{"compound": "Cu2 Ta3", "space_group": "#139", "method": "GGA-PBEsol", "bulk modulus B [GPa]": 198}
{"compound": "ZnNi2Ga", "space_group": "P4/mmm", "method": "HSE", "remark": "doubtful: it relaxed to a cell whose proportions differ from the given one's by over 8%", "density of states within about 0.2 eV of the Fermi energy [states/eV per atom]": 0.412, "mean magnitude of the group velocity on the Fermi surface [10⁵ m/s]": 6.055}
{"compound": "Cd1 F6 Si1", "space_group": "#148", "system": "-1% biaxial strain in the (10-10) plane", "method": "HSE", "wavenumber of the lowest-lying optical phonon at the Brillouin zone centre (negative if imaginary) [1/cm]": 91.74}
{"compound": "Ba1 Bi1 Cs1", "space_group": "#129", "method": "PBE0+SOC", "highest zone-center phonon frequency of the computed cell [1/cm]": 106.2}